Simulation summary

| Formula | Theory | Remark | Result |
|---|---|---|---|
| single iridium adatom at the B-type step edge, with its triangular microfacet, on rhodium (111) | transition-state theory on r2SCAN+rVV10 with PBEsol's prefactor | this method missed its lab check on barriers; the adatom is metastable, as it's lower once it enters or rearranges the surface; the slab's magnetism may be an artefact | hop-over (roll-over) step-descent rate per path at 25 °C 270 s⁻¹; hop-over (roll-over) step-descent rate per path at 100 °C 24000 s⁻¹; hop-over (roll-over) step-descent rate per path at 250 °C 4.2e+06 s⁻¹; hop-over (roll-over) step-descent rate per path at 400 °C 7.4e+07 s⁻¹ |
| single Ir adatom at a B-type step on Ir(111) with Mg in every other edge site | transition-state theory on RPBE with r2SCAN+rVV10's prefactor | the same calculation in r2SCAN+rVV10 missed its lab check on barriers; the adatom is metastable, as it's lower once it enters or rearranges the surface; the added element's arrangement is assumed | hop-over (roll-over) step-descent rate per path at 25 °C 3.7e-06 s⁻¹; hop-over (roll-over) step-descent rate per path at 100 °C 0.014 s⁻¹; hop-over (roll-over) step-descent rate per path at 250 °C 170 s⁻¹; hop-over (roll-over) step-descent rate per path at 400 °C 32000 s⁻¹ |
| Ag monomer at a close-packed step on Cu(100) | transition-state theory on PBEsol with r2SCAN+rVV10's prefactor | the same calculation in r2SCAN+rVV10 missed its lab check on barriers | hop-over (roll-over) step-descent rate per path at 25 °C 2.3 s⁻¹; hop-over (roll-over) step-descent rate per path at 100 °C 600 s⁻¹; hop-over (roll-over) step-descent rate per path at 250 °C 340000 s⁻¹; hop-over (roll-over) step-descent rate per path at 400 °C 1.2e+07 s⁻¹ |
| isolated Au adatom on Al(111) at an A step (square microfacet) | transition-state theory on RPBE with r2SCAN+rVV10's prefactor | the same calculation in r2SCAN+rVV10 missed its lab check on barriers; only a scale, as the barrier is under 3 kT | hop-over (roll-over) step-descent rate per path at 400 °C 1.1e+11 s⁻¹ |
| single Ru adatom at an A step (square microfacet) of Ru(0001) whose edge carries Bi in every third site | transition-state theory on PBEsol | the same calculation in r2SCAN+rVV10 missed its lab check on barriers; the adatom is metastable, as it's lower once it enters or rearranges the surface; functionals disagree on its spin; the added element's arrangement is assumed | hop-over (roll-over) step-descent rate per path at 25 °C 2e-05 s⁻¹; hop-over (roll-over) step-descent rate per path at 100 °C 0.060 s⁻¹; hop-over (roll-over) step-descent rate per path at 250 °C 550 s⁻¹; hop-over (roll-over) step-descent rate per path at 400 °C 87000 s⁻¹ |
| single Cu adatom at an A step (with a square microfacet) of fcc Co(111) | transition-state theory on r2SCAN+rVV10 with RPBE's prefactor | this method missed its lab check on barriers | hop-over (roll-over) step-descent rate per path at 25 °C 2.1 s⁻¹; hop-over (roll-over) step-descent rate per path at 100 °C 520 s⁻¹; hop-over (roll-over) step-descent rate per path at 250 °C 270000 s⁻¹; hop-over (roll-over) step-descent rate per path at 400 °C 8.8e+06 s⁻¹ |
| W monomer at a close-packed step on Mo(110) | transition-state theory on PBEsol with r2SCAN+rVV10's prefactor | the same calculation in r2SCAN+rVV10 missed its lab check on barriers | hop-over (roll-over) step-descent rate per path at 25 °C 8.2e-20 s⁻¹; hop-over (roll-over) step-descent rate per path at 100 °C 1.7e-13 s⁻¹; hop-over (roll-over) step-descent rate per path at 250 °C 2.6e-06 s⁻¹; hop-over (roll-over) step-descent rate per path at 400 °C 0.025 s⁻¹ |